The (111) surface plane of RhPt3 (space group Pm-3m) (film 9.0 angstroms in thickness) was studied in WC, where its work function Φ equals 5.7 eV.
The (110) surface plane of Ta5Ru (space group P4/mmm) (film 4.5 angstroms in thickness) was studied in r²SCAN, where its work function Φ equals 4.5 eV.